Computed values

RPBE ΔSCF on r2SCAN+rVV10 geometries gives a surface Mo atom (bonded to O and 10 Mo, and to As of the adsorbate; 1.1 Å below the adsorbate-free surface's top heavy atom) beside intact adsorbed AsH3 on p(2×1)-O/Mo(110) (0.5 ML, threefold hollow) (surface coverage 0.89 nm⁻²) (remark: its lab check passed, but had no case like this; at best metastable, as a reacted form is lower) a core-level Mo 3d5/2 binding energy (from the Fermi level, calibrated to one measured line) of 227.93 eV and a core-level Mo 3d5/2 binding-energy shift (relative to the substrate's own line) of 0.04 eV.